Simulation summary

compound & symmetry & theory & remark & formation energy [eV atom⁻¹] \\
\hline
Ge2 Ir1 Ni1 Pd2 & P-4m2, No. 115 & SevenNet-l3i5 (machine-learned potential) & - & -0.4 \\
SrRuO3 (SRO) & Cmcm, No. 63 & DFT-PBE & - & -1.8 \\
Pb4Se3Te & R-3m & TPSS & doubtful: it includes the strain energy of another functional's geometry & -0.5 \\
Mn5CdS & P4/mmm & DFT (LDA) & doubtful: it includes the strain energy of another functional's geometry & 0.1 \\